First-principles data

Task: estimate the DFT (r2SCAN) result for Ge substituting for P in zinc-blende GaP [F-43m] (25% Ge).
Answer: computed maximum gap around the Fermi energy 1.069 eV and computed highest occupied to lowest unoccupied eigenvalue gap 0.000 eV
Experimentally, undoped GaP (F-43m) has a band gap of 2.27 eV.

Q: What does DFT (PBEsol) give for the (110) face of L10 NiFe [#123] (7.0-Å-thick slab)?
A: The work function is 4.71 eV.

Q: What does DFT (PBEsol) give for In1 Pt1 Sn1 [#59]?
A: The bulk elastic modulus is 107 GPa.

Q: What does LAK give for C3 Ta2 Zr1 [#71]?
A: The average DOS within approximately ±0.4 eV of the Fermi level is 0.261 states/eV per atom.

Task: estimate the DFT (PBEsol) result for the (001) face of Nb5 Te4 [#87] (3.6-Å-thick slab).
Answer: specific surface energy 1.33 J m⁻²

Task: estimate the HSE06@PBE result for the (001) face of Ge1 O4 Sn1 [#14] (5.1-Å-thick slab).
Answer: computed lowest direct band-gap energy E_dir 2.646 eV

Task: estimate the DFT (PBE) result for the (101̄1) face of rhombohedral Sb [#166] (18.0-Å-thick slab).
Answer: average nearest-neighbor distance 2.961 Å, slab thickness between the outermost nuclei 16.38 Å and minimum interatomic distance 2.957 Å

Q: What does AM05 give for the (110) face of zinc-blende InN (12.5-Å-thick slab)?
A: The electron affinity χ is 4.71 eV.
When InN (P63mc) is measured, the electron affinity is 5.8 eV.

Q: What does DFT (r2SCAN) give for the (001) face of As1 In1 [#205] (3.7-Å-thick slab)?
A: The VBM depth below vacuum is 5.54 eV.
Measurements on As1 In1 (F-43m) find an ionisation energy of 5.3 eV (photoemission threshold).

Task: estimate the DFT (PBEsol) result for Ge1 Si1 Ti1 [#43].
Answer: average DOS within approximately ±0.4 eV of the Fermi level 0.352 states/eV per atom

Q: What does DFT (PBEsol) give for the (010) surface of SnO2 [Pbca] (4.8 Å film)?
A: The electron affinity χ is 5.85 eV.
Experiment gives SnO2 (P42/mnm) an electron affinity of 4.8 eV.

Task: estimate the DFT (PBEsol) result for the (100) face of Al3 Ga2 Sb5 [#44] (8.7-Å-thick slab).
Answer: specific surface energy 0.61 J m⁻²